With r²SCAN+rVV10, we obtain for tetragonal In1 Mg1 N1 in P4/nmm an average volume per atom of 15.9 Å^3/atom.
With EAM (force field), we obtain for monoclinic Au3 Cu3 Pt2 in P2/m (ordered, space group P2/m, 53% unlike pairs) an average volume per atom of 14.5 Å^3/atom.